ωB97M-V//ωB97X-D3(BJ) predicts that the reaction RuF₂(CO)₄⁺(g) → RuF₂(CO)₃(g) + CO⁺(g) (remark: not checked against measurements) has a ΔE_diss(0 K) of 6.06 eV.
RPBE gives interstitial S at an asymmetric Σ75 (3 4̄ 0)/(2 1̄1 10) GB in fcc Cu, 52.2° (site ranked 1 of 62 from the most stable by a learned potential, 1.04 solute atoms per nm²) (remark: not checked against measurements; the solute changed the boundary's structure) an E_seg relative to the most stable site in bulk Cu (negative if bound) of -0.93 eV.
harmonic transition-state theory on rev-vdW-DF2 gives the loss of one H atom from adsorbed CH₃CH₂C to the Ir(111) surface, leaving CH₃CHC* and H* (remark: this method missed its lab check on barriers) a log10 of the forward rate coefficient in s⁻¹ at 200 °C of 5.6, a log10 of the forward rate coefficient in s⁻¹ at 300 °C of 6.9, a log10 of the forward rate coefficient in s⁻¹ at 400 °C of 7.8 and a log10(k_rev/s⁻¹) at 300 °C, per site at unit coverages of 6.7.
r2SCAN+rVV10 gives Ti lattice-matched in-plane to an Pd(111) substrate (3 monolayers) (remark: the slab's magnetism may be an artefact) a work function (WF) of 4.33 eV, a shortest bond from the contact layer to a substrate Pd atom of 2.66 Å, an abs(μ_spin) per atom (Hirshfeld, top layer) of 1.12 μB and an Ed − EF of the surface layer of 1.32 eV.
PBEsol ΔSCF on r2SCAN+rVV10 geometries predicts that a C atom (in C3H9Al, which has no bond to the surface; bonded to 3 H and Al; one of 3 alike) of the adsorbed product of the step O-SiMe3* + Al2Me6 → O-Al2Me5* + SiMe4 (earlier: SiMe3(NMe2) binds at O-H and loses NMe2 as HNMe2) on hydroxylated α-Al₂O₃(0001) surface with 15.3 bridging OH groups per nm² (coverage 0.73 per nm²) (remark: not checked against measurements; the product may have lower forms) has a core-level C 1s binding-energy shift (relative to C bonded to 3 H and Al in gaseous Al2Me6) of -1.70 eV.
HSE06 on r2SCAN geometries predicts that a Ga atom (bonded to 5 O; 3.99 Å from the defect) at interstitial H (charge +1; as a hydroxyl; nearest metals Ga at 2.4 Å, Ga at 2.5 Å, In at 2.5 Å, Ga at 2.8 Å and Ga at 2.9 Å) in amorphous oxide of In and Ga in the atomic ratio 1:5 (remark: such values missed their lab check; a learned potential made the glass) has a nuclear quadrupole coupling constant C_Q of ⁷¹Ga of -16.4 MHz.
HSE06 predicts that a Si atom (bonded to 4 N at 1.69 to 1.76 Å; 5.3 Å into the amorphous Si3N4 from the interface) in a stack of Si3N4 on Si(111) (remark: one small model of the interface) has a ground-state intrinsic atomic orbital charge q_IAO of Si of 1.46 e.
r2SCAN predicts that an In atom (neighbours O at 2.03, 2.13, 2.17 and 2.22 Å; H at 1.78 Å; nearest metal Zn at 3.02 Å; 1.78 Å from the defect) at an O vacancy holding two H (charge +2; as one H on metal and a hydroxyl; the missing O was bonded to 3 In; nearest metals In at 2.0 Å, In at 2.1 Å, In at 2.3 Å, Zn at 3.1 Å and In at 3.2 Å) in InGaZnO₄ (amorphous) (remark: such values missed their lab check, which had only other elements; a learned potential made the glass) has a ¹¹⁵In nuclear quadrupole coupling constant (C_Q) of 414 MHz and a quadrupolar asymmetry parameter ηQ of 0.82.
LAK on r2SCAN geometries predicts that an O atom (bonded to 1 In and 2 Ga; 3.90 Å from the defect) at interstitial H (charge +1; as a hydroxyl; nearest metals Zn at 2.4 Å, In at 2.7 Å, Ga at 2.8 Å, In at 2.8 Å and Zn at 3.0 Å) in amorphous 5:1:3 indium-gallium-zinc oxide (remark: such values missed their lab check; a learned potential made the glass) has a ¹⁷O NMR quadrupolar coupling parameter C_Q of 5.20 MHz.
PBE0-D3(BJ)//ωB97X-D3(BJ) predicts that the gas-phase oxidative addition Ru(Me-amd)2(CO) + NH3 → RuH(Me-amd)2(NH2)(CO) (Me-amd: N,N'-dimethylacetamidinate) (remark: the same calculation in ωB97M-V missed its lab check on transition metals' reaction enthalpies; a species has a lower, rearranged form) has a H(products) − H(reactants) at 298 K of 61.6 kJ mol⁻¹.
r2SCAN with HSE06 band edges + a polaron self-interaction correction predicts that Mo on Ti's site in cubic SrTiO3 (Pm-3m) (remark: a charge may not be stable; such peaks were too low in GaN) has a PL band maximum ħω_max for radiative capture of a VBM hole in charge state +1 of 1.78 eV.
HSE06 predicts that HfCoAs (Pnma) (r2SCAN structure, axes b < a < c) (remark: its Fermi surface is small, so slight doping could change this greatly) has a ballistic-limit conductance per cross-sectional area, current crossing the (111) plane of 0.0366 ×10¹⁵ S/m².
LAK on r2SCAN geometries predicts that a Ga atom (bonded to 4 O at 1.82 to 1.96 Å) in amorphous 2:1:1 indium-gallium-zinc oxide (defect-free, quenched sample 7) (remark: such values missed their lab check; a learned potential made the glass) has a nuclear quadrupole coupling constant C_Q of ⁷¹Ga of 20.5 MHz.
ωB97X-D3(BJ) predicts that gaseous AlMe2(OtBu) (name: (tert-butoxo)dimethylaluminium) has a Hirshfeld charge of the aluminum atom of 0.60 e, a net Hirshfeld charge of each methyl (CH3) ligand of -0.19 e and a Hirshfeld charge of the tert-butoxy group of -0.23 e.
B2GP-PLYP-D3(BJ)//ωB97X-D3(BJ) gives the reaction SnBr₂I(g) + e⁻ → SnBrI⁺(g) + Br(g) + 2e⁻ (remark: not checked against measurements) a thermodynamic threshold energy at 0 K of 10.47 eV.
PBEsol (partly with r2SCAN force constants) + T-matrix and Boltzmann transport predicts that a Na interstitial defect in α-Ge (charge +1, no free-carrier scattering, 1e20 defects/cm³) (remark: the same calculation in r2SCAN missed its lab check on dopants that give free carriers; the host's gap nearly or wholly closes in this functional) has an average inverse phonon lifetime due to defects at 0.5 THz of 0.0098 ns⁻¹, an average inverse phonon lifetime due to defects at 1 THz of 0.21 ns⁻¹, an average inverse phonon lifetime due to defects at 1.5 THz of 2.2 ns⁻¹, an average inverse phonon lifetime due to defects at 2 THz of 24 ns⁻¹, an average inverse phonon lifetime due to defects at 3 THz of 70 ns⁻¹ and an average inverse phonon lifetime due to defects at 4 THz of 25 ns⁻¹.
r2SCAN on HSE06 geometries gives a B–Mn defect pair (B_Si–Mnᵢ) in diamond cubic Si (Fd3̄m, cubic) (charge 0, spin 2, about Cs symmetry, nucleus: Mn with 1 B at 2.25 Å and 9 Si at 2.41 to 2.81 Å, part of the defect and with the most spin) (remark: transition-metal guests' couplings missed their lab check; the orbital term is left out, and may be large) a ⁵⁵Mn isotropic hyperfine coupling constant of -60.4 MHz and a uniaxial hyperfine parameter b of manganese-55 (defined by A∥ = a + 2b) of -10.4 MHz.
transition-state theory on rev-vdW-DF2//r2SCAN+rVV10 gives the reaction [C5H15N2Si]* + Ru(tmm)(CO)3 → [C5H15N2Si]Ru(tmm)(CO)2* + CO (Ru(tmm)(CO)3 = tricarbonyl(trimethylenemethane)ruthenium) at a full inhibitor layer of tris(dimethylamino)(methyl)silane (bound by SiMe(NMe2)3 + H* → SiC5H15N2* + C2H7N; 0.7 per nm²) on model SiOCH: methylated a-SiO₂, 2.8 Si-CH₃ nm⁻², 1.4 OH nm⁻² (1.45 nm² cell, gas at 10 Pa) (remark: not checked against measurements; an unconfirmed saddle; one patch of a glass that a learned potential made; the slab may have a lower form; with estimated vibrations) a log10 of the rate constant from the adsorbed state in s⁻¹ at 250 °C of -6.0.
optB88-vdW//rev-vdW-DF2 gives BH₂N(C(CH₃)(NCH₃))(CH₃)/Ru(101̄1) (remark: the same calculation in rev-vdW-DF2 missed its lab check on binding energies) an adsorption Gibbs free energy ΔG_ads(T, p) at T = 200 °C and p = 10 Pa, harmonic approximation of -2.05 eV, an adsorption Gibbs free energy ΔG_ads(T, p) at T = 300 °C and p = 10 Pa, harmonic approximation of -1.71 eV and an adsorption Gibbs free energy ΔG_ads(T, p) at T = 400 °C and p = 10 Pa, harmonic approximation of -1.38 eV.
PBEsol at r2SCAN's lattice predicts that a C–Si defect pair (C_Si–Si_C) in 4H-SiC (P6₃mc, hexagonal) (4H polytype, charge 0, Cs symmetry, local vibrational mode: the highest of 4) (remark: may lie within the host's longitudinal optical band) has a harmonic vibrational wavenumber of 953 1/cm.
r2SCAN gives F at the Ir(111)/TaN(0001) coincidence interface with Ta-terminated WC-type TaN (one solute atom per 1.02 nm², matched at 16:13 surface cells, rotated by 13.9°, TaN strained by 2.7% and 2.7%) (remark: this method missed its lab check; an idealized interface, with no sites tried inside the TaN; the host has moments that may be an artifact; the conductor would break within itself first) a ΔW_sep per solute atom (Rice-Wang), solute on the Ir fracture surface, negative for embrittlement of -0.10 eV and a work of separation with solute minus that without, per area (solute on the Ir side of the fracture) of -0.02 J m⁻².
HSE06 on r2SCAN geometries gives Fd-3m Ge with [As_Ge] = 1.4×10²¹ cm⁻³ (3.12% of lattice sites) (periodic array of neutral dopants, at the undoped r2SCAN lattice, no spin-orbit coupling, conduction band edge taken at L) (remark: this method missed its lab check; the sampled k-points may miss some valleys) an electron optical effective mass of 0.203 m_0 and an unscreened plasma energy ħω_p of 3.05 eV.
one-shot HSE06 on r2SCAN+rVV10 orbitals and geometries predicts that an isolated slab with 5 metal-atom layers built from bulk ferroelectric Pca21 HfO₂ in the (111) orientation (polar axis c, at -3% biaxial strain, with 1 × (OH⁻ added on the positive face and H⁺ added on the negative face) per 42 Å² cell) (remark: not checked against measurements; sensitive to the arrangement of H; the k-mesh can miss a band edge) has an electron affinity E_vac − EC (bulk EC, surface with positive bound polarization charge) of 1.28 eV and an electron affinity (EA) based on the bulk conduction band edge, on the face with negative polarisation charge of 1.24 eV.
transition-state theory on HSE06-D3(BJ)//r2SCAN+rVV10 gives the reaction [C2H3O2]* + RuCp2 → C5H5* + [C2H3O2]Ru(C5H5) (RuCp2 = bis(cyclopentadienyl)ruthenium) at a full inhibitor layer of acetic acid (bound by AcOH + NH2* → C2H3O2* + NH3; 4.3 per nm²), less one molecule per cell, on amorphous Si3N4 with 4.3 NH2 and 4.3 NH per nm² (1.16 nm² cell, gas at 10 Pa) (remark: not checked against measurements; from a constrained structure, not a true saddle; its edge-sharing tetrahedra may be unusually reactive; one patch of a glass that a learned potential made; the final products' energy is unknown; the slab has a lower form; with estimated vibrations) a common logarithm of the net per-site reaction rate in s⁻¹ at 150 °C, competition from other reactions ignored of -50.8, a common logarithm of the net per-site reaction rate in s⁻¹ at 250 °C, competition from other reactions ignored of -41.2 and a common logarithm of the net per-site reaction rate in s⁻¹ at 350 °C, competition from other reactions ignored of -34.7.